Calculated properties

An O atom (bonded to 1 In, 1 Ga and 1 Zn; 2.73 Å from the defect) at interstitial H (charge -1; as a hydroxyl; nearest metals Zn at 2.3 Å, Ga at 2.3 Å, Ga at 2.5 Å, Ga at 2.6 Å and Zn at 2.9 Å) in InGaZnO₄ (amorphous) was studied in DFT-r2SCAN (remark: such values missed their lab check; a learned potential made the glass; it may ionize in a larger cell; metals trap two of the electrons, and in HSE06 such forms are almost never as stable as charge +1), where its ¹⁷O quadrupolar coupling constant C_Q equals -4.55 MHz and its quadrupole asymmetry parameter η equals 0.77.